DFT results

With r2SCAN, we obtain for the calcium gallium arsenide CaGa2As2 (R-3m) an average second-order on-site IFC of Ca atoms of 67 N/m, an average second-order on-site IFC of Ga atoms of 126 N/m and an average second-order on-site IFC of As atoms of 131 N/m.

With r2SCAN, we obtain for the strontium iridium germanide SrIr2Ge2 (I4/mmm) an average second-order on-site IFC of Sr atoms of 83 N/m, an average second-order on-site IFC of Ir atoms of 218 N/m and an average second-order on-site IFC of Ge atoms of 192 N/m.

Calculations on InS (Pnnm) with r2SCAN yield an average second-order on-site IFC of In atoms of 125 N/m and an average second-order on-site IFC of S atoms of 120 N/m.

Calculations on Sr4Cu2Fe3O8Se2 (I4/mmm) with r2SCAN yield an average second-order on-site IFC of Sr atoms of 106 N/m, an average second-order on-site IFC of Cu atoms of 54 N/m, an average second-order on-site IFC of Fe atoms of 260 N/m, an average second-order on-site IFC of O atoms of 149 N/m and an average second-order on-site IFC of Se atoms of 105 N/m.